Computed values

[DFT (r2SCAN)] trigonal In2Ga7 intermetallic in P-31m: 5s-projected local density of states at the Fermi level per eV per indium atom = 0.087, 5p-projected local density of states at the Fermi level per eV per indium atom = 0.24, 4s-projected local density of states at the Fermi level per eV per gallium atom = 0.082, 4p-projected local density of states at the Fermi level per eV per gallium atom = 0.28
[DFT (r2SCAN)] tetragonal YZrFe4Si4 (yttrium zirconium iron silicide) in P4/mmm: 4d-projected local density of states at the Fermi level per eV per yttrium atom = 0.38, 4d-projected local density of states at the Fermi level per eV per zirconium atom = 0.43, 3d-projected local density of states at the Fermi level per eV per iron atom = 0.48, 3p-projected local density of states at the Fermi level per eV per silicon atom = 0.11
[DFT (r2SCAN)] orthorhombic Sr3Pt3Sn intermetallic in Cmcm: 4d-projected local density of states at the Fermi level per eV per strontium atom = 0.42, 5d-projected local density of states at the Fermi level per eV per platinum atom = 0.38, 5s-projected local density of states at the Fermi level per eV per tin atom = 0.050, 5p-projected local density of states at the Fermi level per eV per tin atom = 0.99
[DFT (r2SCAN)] ZrRhIn2 in I4/mmm: 4d-projected local density of states at the Fermi level per eV per zirconium atom = 0.89, 4d-projected local density of states at the Fermi level per eV per rhodium atom = 1.02, 5s-projected local density of states at the Fermi level per eV per indium atom = 0.043, 5p-projected local density of states at the Fermi level per eV per indium atom = 0.26
[DFT (r2SCAN)] Sr2Ag3In6 in P-62m: 4d-projected local density of states at the Fermi level per eV per strontium atom = 0.34, 4d-projected local density of states at the Fermi level per eV per silver atom = 0.039, 5s-projected local density of states at the Fermi level per eV per indium atom = 0.056, 5p-projected local density of states at the Fermi level per eV per indium atom = 0.38
[r2SCAN+rVV10] monoclinic PdCr2Ta4Se12 (palladium chromium tantalum selenide) in C2/m: 4d-projected local density of states at the Fermi level per eV per palladium atom = 0.076, 3d-projected local density of states at the Fermi level per eV per chromium atom = 0.35, 5d-projected local density of states at the Fermi level per eV per tantalum atom = 0.67, 4p-projected local density of states at the Fermi level per eV per selenium atom = 0.086
[DFT (r2SCAN)] Th3HgC in Pm-3m: 6d-projected local density of states at the Fermi level per eV per thorium atom = 0.72, 5f-projected local density of states at the Fermi level per eV per thorium atom = 0.26, 5d-projected local density of states at the Fermi level per eV per mercury atom = 0.034, 2p-projected local density of states at the Fermi level per eV per carbon atom = 0.079
[DFT (r2SCAN)] rhombohedral Hf2Fe3Co intermetallic in R-3m: 5d-projected local density of states at the Fermi level per eV per hafnium atom = 0.48, 3d-projected local density of states at the Fermi level per eV per iron atom = 0.44, 3d-projected local density of states at the Fermi level per eV per cobalt atom = 0.45